First-principles data

MoS3SeW, freestanding sheet, -1% uniaxial strain in its plane, at right angles to a shortest lattice vector / HISS (remark: doubtful) / electron affinity χ 4.18 eV
triclinic C18H15IF3NO (P1) / r2SCAN+D3(BJ) / density 1.798 g/cm^3 / mean nearest-neighbour distance 1.166 angstrom / lattice parameter along the a axis 4.906 angstrom / cell parameter along the b axis 8.418 angstrom / c-axis lattice parameter 10.36 angstrom / mean first-shell distance ⟨R⟩ for the I site 2.100 angstrom
monoclinic nickel digermanide (NiGe2) (C2/m), +1.5% uniaxial strain along [100] / vdW-DF-C09 / average DOS within approximately ±0.2 eV of the Fermi level 0.339 states/eV per atom
orthorhombic Se8VW3 (Imm2) / r2SCAN+D3(BJ) / V/N 20.3 A^3/atom
TiAlB4 (P6/mmm), +1.5% biaxial strain in the (11-20) plane / DFT (r2SCAN) / V/N 8.7 A^3/atom
orthorhombic CoRu3 (Imm2) / DFT (r2SCAN) / formation energy per atom 0.14 eV per atom
orthorhombic FeMn4Ni3 (Pmmm) / SevenNet-0 (machine-learned potential) / K_0 140 GPa
orthorhombic CdHgMgSe3 (C222_1) / PET-MAD-S 1.6+D3(BJ) (machine-learned potential) / K_0 48 GPa
hexagonal CoNiPd2 (P-6m2) / DFT (r2SCAN) / θ_D from elastic constants 355.6 K
orthorhombic PRu6Zn5 (Immm) / PET-OMat-S (machine-learned potential) / lowest Γ-point phonon frequency excluding acoustic modes (imaginary reported as negative) 51.92 cm^-1
trigonal HfS2SnTe2 (P-3m1), -2% biaxial strain in the (0001) plane / rev-vdW-DF2 / average DOS within approximately ±0.2 eV of the Fermi level 0.226 states/eV per atom / average in-plane normal stress (+ tensile, − compressive) -2.188 GPa
orthorhombic Al4B3Sb7 (Imm2) / DFT-PBEsol / K_0 68 GPa
triclinic CdHf4Pt4Zn3 (P-1), +1.2% biaxial strain in the (010) plane / DFT (r2SCAN) / theoretical VBM–CBM gap 0.00 eV
RbAg3F6 (Cmmm) / DFT (r2SCAN) / average DOS within approximately ±0.2 eV of the Fermi level 0.422 states/eV per atom
orthorhombic Ag2Al6MoNi (Amm2) / PET-OMat-S (machine-learned potential) / lowest Γ-point phonon frequency excluding acoustic modes (imaginary reported as negative) -43.47 cm^-1
cubic potassium tetrathioarsenate (K3AsS4) (I-43m), on the lattice of Rb3AsS4 / hybrid DFT (HSE06) / theoretical VBM–CBM gap 3.32 eV
rhombohedral Al5GaInP7 (R3m), +2% biaxial strain in the (0001) plane, other dimensions held / revPBE0 / theoretical lowest direct bandgap 2.899 eV / total energy per atom referenced to zero strain 10.81 meV/atom / average in-plane normal stress (+ tensile, − compressive) 3.877 GPa
trigonal Ag2AuInSn4 (P-3m1) / MACE-MPA-0 (machine-learned potential) / stiffness matrix element C44 14.69 GPa / Poisson's ratio from the Hill-averaged bulk and shear moduli 0.412 / longitudinal sound velocity v_l (polycrystalline) 2.775 km/s / transverse acoustic velocity v_T in polycrystalline form 1.073 km/s / θ_D from elastic constants 123.1 K
tetragonal AuInS2 (P4_2/m) / CHGNet 0.3.0 (machine-learned potential) / V/N 30.4 A^3/atom
tetragonal MnPPd5 (P4/mmm) / PBEsol+DMFT / theoretical VBM–CBM gap 0.00 eV
tetragonal O8TiZr3 (I-42m) / optB88-vdW / theoretical lowest direct bandgap 3.573 eV
tetragonal CrN4Ti4 (I4/m) / BEEF-vdW / V/N 10.2 A^3/atom
rhombohedral C3SiTi8 (R-3m) / DFT (r2SCAN) / lattice parameter along the a axis 6.186 angstrom / c-axis lattice parameter 16.13 angstrom / density 4.167 g/cm^3 / mean nearest-neighbour distance 2.138 angstrom
monoclinic La5Nb2O12 (C2/m) / DFT (r2SCAN) / lattice parameter along the a axis 12.98 angstrom / cell parameter along the b axis 6.091 angstrom / c-axis lattice parameter 7.840 angstrom / density 6.022 g/cm^3 / mean nearest-neighbour distance 2.203 angstrom / cell angle beta (conventional cell) 107.4 °